Within WC, the orthorhombic Ba2BiHgSb(100) surface [Cmc21] (7.4-Å-thick slab) is found to have an IP of 3.60 eV. V substituting for Zr in Hf2ZrS3Se3 [R3] (1 in 4) was studied in rVV10, where its substitution energy E_sub equals 2.70 eV. triclinic AgC4Cu3N4O4 [P-1] was studied in rev-vdW-DF2 (remark: doubtful), where its volume equals 14.4 Å^3/atom. Hg3Zn3Se2S2Te2 [Cm] was studied in HSE06, where its calculated density equals 6.542 g/cm^3, its average nearest-neighbor distance ⟨dNN⟩ equals 2.495 Å, its a-axis length equals 15.64 Å, its length of lattice vector b equals 4.252 Å, its length of lattice vector c equals 10.10 Å and its interaxial angle β in the conventional cell equals 105.6 deg. Within TASK, rhombohedral Bi3Ir4SbSe4 [R3] is found to have an onset of the high-absorption region (α ≥ 10/μm) of 1.697 eV, an optical reflectance for 589 nm light of 51.71 %, an index of refraction at 589 nm of 5.550, an imaginary refractive index (589 nm) of 1.753, an index of refraction at 193 nm of 1.839 and an imaginary refractive index (193 nm) of 2.367. Within r2SCAN, a Cr-for-Zn substitution (CrZn) in hexagonal SeZn (on 1 of 18 sublattice sites) is found to have a net μ_spin per cell of 4 Bohr magnetons and a maximum site-projected spin moment of 3.627 Bohr magnetons. A neutral missing Ba atom (VBa) (site 1 of 3) in monoclinic Ba5LaO6 [C2/m] (relative to the pure elements, supercell of 36 atoms) was studied in r2SCAN+D3(BJ)-ATM (remark: doubtful: it includes the strain energy of another functional's geometry), where its E_f equals 1.14 eV. A Li-for-Pb substitution (LiPb) (next to 2 S, 1 Se and 3 Te) in rhombohedral ordered PbS0.375Se0.125Te0.5 [R-3m] (on 1 of 16 sublattice sites) was studied in HSE06, where its theoretical largest energy gap near the Fermi level equals 0.831 eV and its theoretical highest occupied to lowest unoccupied eigenvalue gap equals 0.000 eV. the cubic In2NZr6(111) surface [Fm-3m] (10.3-Å-thick slab) was studied in r2SCAN, where its average nearest-neighbor distance ⟨dNN⟩ equals 2.444 Å, its extent of the slab's atomic coordinates along the surface normal equals 8.100 Å and its minimum nearest-neighbour distance equals 2.203 Å. tetragonal AgBi2CuIn12 [I4/mmm] was studied in r2SCAN, where its electronic density of states near the Fermi level (within about 0.4 eV) equals 0.412 states/eV per atom. A Te-for-P substitution (TeP) in orthorhombic Ga3N2P [Imm2] (on 1 of 5 sublattice sites) was studied in BEEF-vdW (remark: doubtful: it includes the strain energy of another functional's geometry), where its substitution energy E_sub equals 2.34 eV. Within PET-OMat-S (machine-learned potential), neutral Pd on the Fe site (PdFe) (next to 2 Fe and 10 Pd) in orthorhombic Fe3Pd5 [Cmmm] (Fe-rich environment, 32 atoms per supercell) is found to have an E_f of 0.06 eV. A Ga-for-Zn substitution (GaZn) in tetragonal NiRh2Zn4 [I4/mmm] (on 1 of 16 sublattice sites) was studied in r2SCAN, where its electronic density of states near the Fermi level (within about 0.4 eV) equals 0.232 states/eV per atom. The (010) surface of MgMnZn6 [Amm2] (8.3 Å film) was studied in PBEsol, where its electronic density of states near the Fermi level (within about 0.2 eV) equals 0.551 states/eV per atom, its spin polarization near EF equals -13.09 % and its maximum site-projected spin moment equals 2.665 Bohr magnetons. Within PBEsol, the tetragonal PTeU(100) surface [I4/mmm] (8.0-Å-thick slab) is found to have a WF of 4.90 eV. tetragonal Mg5Y [P4/mmm] was studied in HSE06 (remark: doubtful: it includes the strain energy of another functional's geometry), where its E_form equals -0.05 eV atom⁻¹.